{"formula": "amorphous InGaZnO4", "case": "In atom (bonded to 4 O; to 5 O without the defect; 2.97 Å from the defect) at interstitial H (charge +1; as a hydroxyl; nearest metals Zn at 2.2 Å, Zn at 2.4 Å, Zn at 2.7 Å, In at 2.7 Å and In at 2.9 Å)", "xc": "r2SCAN", "remark": "not checked against measurements; a learned potential made the glass; without the cell's charged background, about 0.2 eV higher per unit of positive charge; with the core hole its sign may differ", "ΔEB(In 1s, initial state) with respect to the pristine-film In average [eV]": -0.27, "initial-state indium 1s core-electron binding energy minus that of the same atom without the defect [eV]": 0.06}
{"formula": "non-crystalline In–Ga–Zn oxide with [In]:[Ga]:[Zn] = 5:1:6", "case": "In atom (bonded to 6 O; 2.53 Å from the defect) at interstitial H (charge -1; as a hydroxyl; nearest metals In at 2.2 Å, Zn at 2.4 Å, Zn at 2.5 Å, In at 2.5 Å and In at 2.9 Å)", "xc": "r2SCAN", "remark": "not checked against measurements; a learned potential made the glass; metals trap two of the electrons, and in HSE06 such forms are almost never as stable as charge +1; includes a lasting rearrangement of the glass; without the cell's charged background, about 0.2 eV higher per unit of positive charge; with the core hole its sign may differ", "ΔEB(In 1s, initial state) with respect to the pristine-film In average [eV]": -0.47, "initial-state indium 1s core-electron binding energy minus that of the same atom without the defect [eV]": 0.01}
{"formula": "amorphous In-Ga-Zn oxide (In:Ga:Zn = 4:2:3)", "case": "In atom (bonded to 6 O; 3.61 Å from the defect) at interstitial H (charge -1; as a hydroxyl; nearest metals Zn at 2.4 Å, Zn at 2.6 Å, Ga at 2.7 Å, In at 2.8 Å and In at 2.8 Å)", "xc": "r2SCAN", "remark": "not checked against measurements; a learned potential made the glass; metals trap two of the electrons, and in HSE06 such forms are almost never as stable as charge +1; without the cell's charged background, about 0.2 eV higher per unit of positive charge; with the core hole its sign may differ", "ΔEB(In 1s, initial state) with respect to the pristine-film In average [eV]": -0.28, "initial-state indium 1s core-electron binding energy minus that of the same atom without the defect [eV]": -0.05}
{"formula": "non-crystalline In–Ga–Zn oxide with [In]:[Ga]:[Zn] = 3:1:2", "case": "In atom (bonded to 6 O; 3.31 Å from the defect) at interstitial H (charge -1; as a hydroxyl; nearest metals Zn at 2.4 Å, Zn at 2.4 Å, Zn at 2.5 Å, In at 2.8 Å and In at 2.9 Å)", "xc": "r2SCAN", "remark": "not checked against measurements; a learned potential made the glass; metals trap two of the electrons, and in HSE06 such forms are almost never as stable as charge +1; without the cell's charged background, about 0.2 eV higher per unit of positive charge; with the core hole its sign may differ", "ΔEB(In 1s, initial state) with respect to the pristine-film In average [eV]": -0.25, "initial-state indium 1s core-electron binding energy minus that of the same atom without the defect [eV]": -0.41}
{"formula": "non-crystalline In–Ga–Zn oxide with [In]:[Ga]:[Zn] = 10:1:1", "case": "In atom (bonded to 5 O and 1 H; to 6 O without the defect; 2.20 Å from the defect) at interstitial H (charge -1; as H on metal; nearest metals In at 1.7 Å, In at 2.2 Å, Zn at 2.3 Å, Zn at 3.4 Å and In at 3.5 Å)", "xc": "r2SCAN", "remark": "not checked against measurements; a learned potential made the glass; usually not the lowest form at this charge; includes a lasting rearrangement of the glass; without the cell's charged background, about 0.2 eV higher per unit of positive charge; with the core hole its sign may differ", "ΔEB(In 1s, initial state) with respect to the pristine-film In average [eV]": 0.66, "initial-state indium 1s core-electron binding energy minus that of the same atom without the defect [eV]": 0.28}
{"formula": "amorphous In-Ga-Zn oxide (In:Ga:Zn = 2:1:1)", "case": "In atom (bonded to 5 O; 3.95 Å from the defect) at an O vacancy holding two H (charge 0; as two H on metals; the missing O was bonded to 2 Ga and 1 Zn; nearest metals Ga at 1.9 Å, Zn at 1.9 Å, Ga at 2.2 Å, Ga at 2.8 Å and In at 3.6 Å)", "xc": "r2SCAN", "remark": "not checked against measurements; a learned potential made the glass; includes a lasting rearrangement of the glass; with the core hole its sign may differ", "ΔEB(In 1s, initial state) with respect to the pristine-film In average [eV]": 0.02, "initial-state indium 1s core-electron binding energy minus that of the same atom without the defect [eV]": 0.25}
{"formula": "a-In2O3", "case": "In atom (bonded to 4 O; 2.96 Å from the defect) at an O vacancy (charge +2; the missing O was bonded to 4 In; nearest metals In at 2.1 Å, In at 2.2 Å, In at 2.9 Å, In at 3.0 Å and In at 3.9 Å)", "xc": "r2SCAN", "remark": "not checked against measurements; a learned potential made the glass; without the cell's charged background, about 0.2 eV higher per unit of positive charge; with the core hole its sign may differ", "ΔEB(In 1s, initial state) with respect to the pristine-film In average [eV]": 0.44, "initial-state indium 1s core-electron binding energy minus that of the same atom without the defect [eV]": 0.08}